First-principles data

Ta-Fe-Cu compound Ta2FeCu (space group P4/mmm), cell parameters taken from Hf2FeCu by AM05 (remark: doubtful) → average Fermi velocity 2.600 10⁵ m/s